Simulation summary

## amorphous In-Ga-Zn oxide (In:Ga:Zn = 3:1:2), O atom (bonded to 2 In and 2 Zn; to 3 In and 1 Zn without the defect; 2.53 Å from the defect) at an O vacancy with one H 3.3 Å away (charge -1; as H on metal; the missing O was bonded to 3 In and 1 Zn; the metals nearest to the vacant site are In at 1.7 Å, In at 2.1 Å, In at 2.5 Å, In at 2.7 Å and Zn at 3.7 Å)
r2SCAN results
remark: such values missed their lab check; a learned potential made the glass; it may ionize in a larger cell; metals trap two of the electrons, and in HSE06 such forms are almost never as stable as charge +1
quadrupole coupling C_Q of ¹⁷O: 2.76 MHz
field-gradient asymmetry η: 0.11

## a-In–Ga–Zn–O with cation ratio In:Ga:Zn = 1:2:1, O atom (bonded to 1 In, 2 Ga and 1 Zn; 2.70 Å from the defect) at an O vacancy holding two H (charge 0; as two H on metals; the missing O was bonded to 2 In, 1 Ga and 1 Zn; nearest metals Zn at 2.1 Å, In at 2.2 Å, Ga at 2.3 Å, In at 2.4 Å and In at 3.3 Å)
r2SCAN results
remark: such values missed their lab check; a learned potential made the glass
quadrupole coupling C_Q of ¹⁷O: -2.74 MHz
field-gradient asymmetry η: 0.07